formula, system, theory, remark, quadrupole coupling C_Q of ¹⁷O [MHz]
amorphous InGaZnO4 of low density (5.24 g/cm³), "O atom (bonded to 1 Ga and 2 Zn; 3.25 Å from the defect) at interstitial H (charge +1; as a hydroxyl; nearest metals Ga at 2.4 Å, Zn at 2.5 Å, Ga at 2.7 Å, Ga at 3.4 Å and Zn at 3.5 Å)", LAK on r2SCAN geometries, such values missed their lab check; a learned potential made the glass, 4.57